Crystal, Space group, Functional, Remark, Density [g/cm³]
rhombohedral Cl2O3Si2, No. 148, r2SCAN+rVV10, -, 2.16
monoclinic O12Si5Tl4, No. 15, r2SCAN, -, 5.39
trigonal Cu3La2Mg, No. 164, r2SCAN, elastically unstable, 6.29
Ti5VSb2, P-4m2, r2SCAN, -, 6.40
tetragonal ClCsO24Se8V4, No. 79, r2SCAN+U, -, 3.89
orthorhombic O2PdSr, No. 63, r2SCAN, elastically unstable, 5.93
La2Pt3Al4Ge, P-4m2, r2SCAN, -, 8.79
Ba2ScNbS6, R-3m, r2SCAN, -, 4.09